DFT results

Crystal  Case  Theory  Remark  Result
BuSH adsorbed on bare Cu(111)  coverage 1.14 per nm², intact  vdW-DF2  the same calculation in r2SCAN+rVV10 missed its lab check  adsorption energy, defined as E(adsorbate/surface) − E(surface) − E(free adsorbate) -0.63 eV
TiI4/α-cristobalite SiO2(101), single-silanol density 4.9 nm⁻²  intact molecule, surface coverage 0.61 nm^-2  RPBE-D3//r²SCAN+rVV10  the same calculation in r2SCAN+rVV10 missed its lab check  adsorption energy, defined as E(adsorbate/surface) − E(surface) − E(free adsorbate) -0.57 eV
HF adsorbed on Mo(110) with an O precoverage of 10.7 nm⁻²  in-plane cell area 1.12 nm²  r²SCAN+rVV10//rev-vdW-DF2  the same calculation in rev-vdW-DF2 missed its lab check on clean surfaces; the layer has a lower arrangement that the search missed  energy of adsorption (negative = exothermic) -0.54 eV; coverage-induced change in adsorption energy from the clean surface (positive if weaker) -0.13 eV
BCl3/hydroxylated α-Al2O3(0001), bridging OH density 15.3 nm⁻²  intact molecule, surface coverage 0.73 nm^-2  ωB97M-V//r²SCAN+rVV10  not checked against measurements; a bond of the surface opens  adsorption energy, defined as E(adsorbate/surface) − E(surface) − E(free adsorbate) -1.53 eV
AlMe2(OiPr) adsorbed on Si(111), with one H on each top Si atom  intact molecule, surface coverage 0.87 nm^-2  RPBE-D3//r²SCAN+rVV10  not checked against measurements; counts from the monomer, though the vapour can be largely dimers  adsorption energy, defined as E(adsorbate/surface) − E(surface) − E(free adsorbate) -0.47 eV
SiH2(NEt2)2 adsorbed on a free monolayer of MoS2, with one top S in 16 missing  intact molecule, surface coverage 0.72 nm^-2  rev-vdW-DF2//r²SCAN+rVV10  not checked against measurements; the gap nearly closes, so it's sensitive to the cell and method  adsorption energy, defined as E(adsorbate/surface) − E(surface) − E(free adsorbate) -0.74 eV
HNMe2 adsorbed on hydroxylated monoclinic HfO2(-111), with 2.3 terminal OH, 2.3 bridging OH and 2.3 H2O per nm²  intact molecule, surface coverage 0.76 nm^-2  r²SCAN+rVV10  not checked against measurements  adsorption energy, defined as E(adsorbate/surface) − E(surface) − E(free adsorbate) -1.29 eV
N2H4(ad) on a Ru(0001) slab preloaded with 2.5 acac ligands per nm²  1.59 nm² cell, acac: acetylacetonate  optB88-vdW//rev-vdW-DF2  the same calculation in rev-vdW-DF2 missed its lab check on clean surfaces  energy of adsorption (negative = exothermic) -2.32 eV
N2 on Hf/N-terminated HfN(100)  -  RPBE//rev-vdW-DF2  the same calculation in rev-vdW-DF2 missed its lab check; the program warned about an electronic state  energy of adsorption (negative = exothermic) -0.34 eV; E_f (vs. NH3(g), H2(g)) 1.27 eV
SiMe3Cl adsorbed on hydroxylated β-Ga2O3(010), with 5.8 terminal OH and 5.8 bridging OH per nm²  intact molecule, surface coverage 0.73 nm^-2  RPBE-D3//r²SCAN+rVV10  not checked against measurements; at best metastable, as a reacted form is lower in r2SCAN+rVV10  adsorption energy, defined as E(adsorbate/surface) − E(surface) − E(free adsorbate) -0.59 eV
NH3 on the rutile TiO2 (110) surface, bare  intact molecule, surface coverage 0.87 nm^-2  RPA+rSE@PBEsol//r²SCAN+rVV10  this method missed its lab check; depends on the slab's thickness  adsorption energy, defined as E(adsorbate/surface) − E(surface) − E(free adsorbate) -1.50 eV
adsorbed SiCl3I on Si-terminated tetragonal MoSi2(112)  -  RPBE//rev-vdW-DF2  the same calculation in rev-vdW-DF2 missed its lab check  energy of adsorption (negative = exothermic) 0.23 eV; formation energy ΔE_f with respect to gaseous HCl, SiH4, HI and H2 -2.38 eV
AlH2Br adsorbate on Al3Ta(110), Al-terminated  -  RPBE//rev-vdW-DF2  the same calculation in rev-vdW-DF2 missed its lab check  energy of adsorption (negative = exothermic) -1.67 eV; E_f [reference phases: Al(s), HBr(g), H2(g)] -1.88 eV
H2O adsorbate on NiSi2(111), Si-terminated  -  RPBE//rev-vdW-DF2  the same calculation in rev-vdW-DF2 missed its lab check  energy of adsorption (negative = exothermic) 0.05 eV
AlCl3 adsorbed on the clean Ir(111) surface  intact molecule, surface coverage 0.98 nm^-2  vdW-DF2  the same calculation in r2SCAN+rVV10 missed its lab check; counts from the monomer, though the vapour can be largely dimers  adsorption energy, defined as E(adsorbate/surface) − E(surface) − E(free adsorbate) -1.20 eV
Ni(tmeda)Cl2 adsorbed on Ni/Si-terminated NiSi(010) (axes b < a < c)  tmeda: tetramethylethylenediamine  optB88-vdW//rev-vdW-DF2  the same calculation in rev-vdW-DF2 missed its lab check; some starts fell apart, so it may be short-lived  energy of adsorption (negative = exothermic) -3.05 eV; E_form (ref. Ni(s), CH4(g), NH3(g), HCl(g), H2(g)) 1.83 eV
SiH(NMe2)3 adsorbed on bare Cu2O(111)  intact molecule, surface coverage 0.81 nm^-2  HSE06-D3//r²SCAN+rVV10  not checked against measurements; at best metastable, as a reacted form is lower in r2SCAN+rVV10  adsorption energy, defined as E(adsorbate/surface) − E(surface) − E(free adsorbate) -1.85 eV
AlF on Al/Ir-terminated IrAl(110)  -  r²SCAN+rVV10//rev-vdW-DF2  the same calculation in rev-vdW-DF2 missed its lab check  energy of adsorption (negative = exothermic) -3.78 eV; E_f [reference phases: Al(s), HF(g), H2(g)] -3.33 eV
BuNH2 adsorbed on diamond(100)-(2×1), with one H on each dimer atom  coverage 0.99 per nm², intact  r²SCAN+rVV10  not checked against measurements  adsorption energy, defined as E(adsorbate/surface) − E(surface) − E(free adsorbate) -0.43 eV
adsorbed CH3CH2CH3 on Al-terminated θ-CuAl2(001)  -  r²SCAN+rVV10//rev-vdW-DF2  the same calculation in rev-vdW-DF2 missed its lab check  energy of adsorption (negative = exothermic) -0.27 eV; E_f (vs. CH4(g), H2(g)) 1.24 eV
Ti(N(CH3)2)4 adsorbed on Si-terminated C49-TiSi2(021) (axes a < c < b)  -  rev-vdW-DF2  this method missed its lab check  energy of adsorption (negative = exothermic) -1.76 eV; formation energy relative to Ti(s), CH4(g), NH3(g) and H2(g) 4.04 eV
adsorption system of BF3 on hydroxylated ZrO2(-111) (monoclinic phase), 4.5 bridging OH nm^-2  intact molecule, surface coverage 0.75 nm^-2  r²SCAN+rVV10  not checked against measurements; a bond of the surface opens  adsorption energy, defined as E(adsorbate/surface) − E(surface) − E(free adsorbate) -2.29 eV
SiMe3(NMe2) adsorbed on hydroxylated bixbyite Y2O3(111), with 3.1 bridging OH per nm²  intact molecule, surface coverage 0.52 nm^-2  ωB97M-V//r²SCAN+rVV10  not checked against measurements  adsorption energy, defined as E(adsorbate/surface) − E(surface) − E(free adsorbate) -1.01 eV
adsorbed CH3CCH on the Si-terminated (011) facet of IrSi (axes chosen so that b < a < c)  -  rev-vdW-DF2  this method missed its lab check  energy of adsorption (negative = exothermic) -2.16 eV; E_f (vs. CH4(g), H2(g)) 2.68 eV